Simulation summary

At the r2SCAN+D4 level, C$_{18}$S$_{2}$F$_{10}$ [P$\bar{1}$] shows a ΔH$_{f}$ of -0.56 eV atom⁻¹.